Simulation summary

Calculations on the AlGaInN3 (010) surface (space group Cm) (14.7 Å film) with PET-MAD-S 1.6 (machine-learned potential) yield a surface formation energy of 1.8 J m⁻².
With LAK, we obtain for the (11-20) surface of CuPt-ordered InAlP2 (space group R3m) (4.1 Å film) (remark: doubtful: it includes the strain energy of another functional's geometry) a surface formation energy of 0.7 J m⁻².
Calculations on the (001) surface of rock-salt TiN (space group Fm-3m) (4.2 Å film) with DFT (PBEsol) yield a surface formation energy of 1.6 J m⁻².
Calculations on the GeSi2C2Sn (11-20) surface (space group P3m1) (7.0 Å film) with SevenNet-0 (machine-learned potential) yield a surface formation energy of 0.7 J m⁻².
With PET-OMAD-S (machine-learned potential), we obtain for the (110) surface of blue gold (In2Au) (4.6 Å film) a surface formation energy of 0.7 J m⁻².
With r2SCAN meta-GGA, we obtain for the L10 PtCo (110) surface (space group P4/mmm) (9.5 Å film) (remark: doubtful: it includes the strain energy of another functional's geometry) a surface formation energy of 2.1 J m⁻².
Calculations on the (001) surface of nisbite (nickel diantimonide) (7.8 Å film) with r²SCAN+rVV10 (remark: doubtful: it includes the strain energy of another functional's geometry) yield a surface formation energy of 1.1 J m⁻².
Calculations on the tungsten dinitride (11-20) surface (space group P-6m2) (7.2 Å film) with SevenNet-l3i5+D3(BJ) (machine-learned potential) yield a surface formation energy of 2.9 J m⁻².
Calculations on the ordered Ga0.8Al0.2As (010) surface (space group Cm) (6.1 Å film) with DFT (PBE) yield a surface formation energy of 0.6 J m⁻².
Calculations on the FeCo3 (111) surface (space group Pm-3m) (8.0 Å film) with DFT (PBE) (remark: doubtful: it includes the strain energy of another functional's geometry) yield a surface formation energy of 2.1 J m⁻².
Calculations on the ordered In0.6Al0.4As (11-20) surface (space group R3m) (8.4 Å film) with DFT (PBEsol) yield a surface formation energy of 0.6 J m⁻².
With DFT (PBEsol), we obtain for the (0001) surface of Mn3Sn (space group P63/mmc) (6.4 Å film) a surface formation energy of 1.9 J m⁻².
With MACE-MPA-0+D3(BJ) (machine-learned potential), we obtain for the (010) surface of K3Na2Cl5 (space group Immm) (9.1 Å film) a surface formation energy of 0.2 J m⁻².
With r2SCAN meta-GGA, we obtain for the (010) surface of HfWO4 (space group Cmmm) (13.9 Å film) a surface formation energy of 1.0 J m⁻².
Calculations on the (001) surface of GeSiO4 (space group P21) (7.0 Å film) with DFT-LDA (remark: doubtful: it includes the strain energy of another functional's geometry) yield a surface formation energy of 1.8 J m⁻².
Calculations on the (001) surface of Co3Pd2 (space group C2/m) (4.1 Å film) with SevenNet-0 (machine-learned potential) yield a surface formation energy of 1.8 J m⁻².